Computed values

Task: estimate the PBEsol result for the ordered Si1.5Ge0.5C (100) surface (space group #119) (t_film = 6.5 Å).
Answer: E_vac − E_F 4.5 eV

Q: What does PBEsol give for P-site C in 2H-AlP (1/18 substitution)?
A: The calculated largest energy gap near the Fermi level is 1.814 eV and the calculated E_gap (HOMO-LUMO) is 0.000 eV.
Experimentally, undoped AlP (zincblende, F-43m) has a band gap of 2.45 eV (298 K, indirect).